Simulation summary

Q: What does ωB97M(2) with measured sublimation enthalpies and rev-vdW-DF2's formation energy of the solid give for the reaction Ti(CH3)2Cp2(g) + 17/2 [AlH(CH3)2]2(g) → Al3Ti(s) + 2 AlCp(g) + 12 Al(CH3)3(g) + 17/2 H2(g) (remark: the same calculation in ωB97M-V missed its lab check)?
A: The 298 K reaction enthalpy is 6.80 eV.

Q: What does ωB97M-V with measured sublimation enthalpies give for Mo(CO)₆(g) → Mo(s) + 6 CO(g) (remark: this method missed its lab check)?
A: The 298 K reaction enthalpy is 2.15 eV.

Task: estimate the ωB97M-V with measured sublimation enthalpies and rev-vdW-DF2's formation energy of the solid result for the reaction Pt(CH3)2(cod)(g) + 1/2 Si2H6(g) → PtSi(s) + 5 C2H2(g) + 11/2 H2(g) (cod: 1,5-cyclooctadiene) (remark: this method missed its lab check).
Answer: 298 K reaction enthalpy 9.12 eV

Task: estimate the ωB97M(2) with measured sublimation enthalpies result for the reaction RuH2(PF3)4(g) + 1/8 chd(g) → Ru(s) + 4 PF3(g) + 3/4 CH4(g) (chd: 1,3-cyclohexadiene) (remark: the same calculation in ωB97M-V missed its lab check).
Answer: 298 K reaction enthalpy 1.81 eV

Task: estimate the ωB97M-V with measured sublimation enthalpies result for the reaction Rh(cod)Cp(g) + 13 HCOOH(g) → Rh(s) + 26 CO(g) + 43/2 H2(g) (cod: 1,5-cyclooctadiene) (remark: this method missed its lab check).
Answer: 298 K reaction enthalpy 19.98 eV

Q: What does ωB97M(2) with measured sublimation enthalpies and rev-vdW-DF2's formation energy of the solid give for the reaction CoH(PF3)4(g) + 2 SiH4(g) → CoSi2(s) + 4 PF3(g) + 9/2 H2(g) (remark: the same calculation in ωB97M-V missed its lab check)?
A: The 298 K reaction enthalpy is 2.29 eV.

Task: estimate the CCSD(T) with measured sublimation enthalpies and rev-vdW-DF2's formation energy of the solid result for the reaction MoOCl4(g) + 7/2 SiH2I2(g) → MoSi2(s) + 5/6 SiCl4(g) + 2/3 SiClI3(g) + H2O(g) + 5 HI(g).
Answer: 298 K reaction enthalpy -2.77 eV

Task: estimate the ωB97M(2) with measured sublimation enthalpies and rev-vdW-DF2's formation energy of the solid result for the reaction TiBr4(g) + 6 SiH4(g) → TiSi2(s) + 4 SiH3Br(g) + 6 H2(g) (remark: the same calculation in ωB97M-V missed its lab check).
Answer: 298 K reaction enthalpy -0.62 eV

Q: What does ωB97M(2) with measured sublimation enthalpies give for the reaction IrCl(CO)3(g) + 1/4 N2H4(g) → Ir(s) + 3 CO(g) + 1/4 N2(g) + HCl(g) (remark: the same calculation in ωB97M-V missed its lab check)?
A: The 298 K reaction enthalpy is 1.57 eV.

Q: What does ωB97M-V with measured sublimation enthalpies and rev-vdW-DF2's formation energy of the solid give for the reaction Ni(acac)2(g) + 4 SiH2I2(g) → NiSi2(s) + 2 CH3C(O)CHCCH2(g) + 2 SiI2(g) + H2(g) + 2 H2O(g) + 4 HI(g) (acac: acetylacetonate) (remark: this method missed its lab check)?
A: The 298 K reaction enthalpy is 6.95 eV.

Q: What does ωB97M-V with measured sublimation enthalpies and rev-vdW-DF2's formation energy of the solid give for the reaction 3 Mo(C6H6)2(g) + 6 SiH2I2(g) → Mo3Si(s) + 6 C6H6(g) + SiI4(g) + 4 SiI2(g) + 6 H2(g) (remark: this method missed its lab check)?
A: The 298 K reaction enthalpy is -2.12 eV.

Task: estimate the ωB97M(2) with measured sublimation enthalpies and rev-vdW-DF2's formation energy of the solid result for the reaction Nb(CH3O)5(g) + Si2H6(g) → NbSi2(s) + 5 CO(g) + 21/2 H2(g) (remark: the same calculation in ωB97M-V missed its lab check).
Answer: 298 K reaction enthalpy 5.58 eV

Task: estimate the ωB97M(2) with measured sublimation enthalpies and rev-vdW-DF2's formation energy of the solid result for the reaction Co(iPr-dad)2(g) + SiH4(g) → CoSi(s) + 2 CH3CH(CH3)NCCHNC(CH3)CH3(g) + 4 H2(g) (iPr-dad: 1,4-diisopropyl-1,4-diazabutadiene) (remark: the same calculation in ωB97M-V missed its lab check).
Answer: 298 K reaction enthalpy 2.49 eV

Task: estimate the ωB97M-V with measured sublimation enthalpies and rev-vdW-DF2's formation energy of the solid result for the reaction Ta(N(CH3)2)5(g) + 2 SiHCl3(g) → TaSi2(s) + 5 HCN(g) + 1/2 H2(g) + 5 CH4(g) + 6 HCl(g) (remark: this method missed its lab check).
Answer: 298 K reaction enthalpy 8.49 eV